Calculated properties

| compound | space group | method | stiffness matrix element C44 [GPa] | stiffness matrix element C55 [GPa] | stiffness matrix element C66 [GPa] |
|---|---|---|---|---|---|
| AuGd | No. 63 | r²SCAN | 33.6 | 47.8 | 7.3 |